DFT results

## Rh (Fm$\bar{3}$m), freestanding (100) thin film (t = 1.14 nm), 6 atomic layers, 300 K, current along [001]
PBEsol on rescaled r2SCAN geometries results
remark: not checked against measurements
ballistic conductance per width (Fermi level shifted by -0.2 eV): 28.6 G₀/nm
ballistic conductance per width (Fermi level shifted by -0.1 eV): 29.1 G₀/nm
ballistic conductance per width (Fermi level shifted by +0.1 eV): 27.0 G₀/nm
ballistic conductance per width (Fermi level shifted by +0.2 eV): 28.3 G₀/nm

## TiSi$_2$ (Fddd), freestanding (001) thin film (t = 0.64 nm), with a the shortest axis and c the longest, 3 atomic layers, with 5.1 O atoms/nm² adsorbed in an ordered layer on the top face, 300 K, current along [100]
RPBE on rescaled r2SCAN geometries results
remark: not checked against measurements
ballistic conductance per width: 2.87 G₀/nm
ballistic conductance per cross-sectional area: 0.344 ×10¹⁵ S/m²
ratio to the bulk's ballistic conductance per area: 0.520
ratio to the bulk's conductivity (at the same constant relaxation time): 0.230
ratio to the clean film's ballistic conductance (along the same crystal direction): 0.554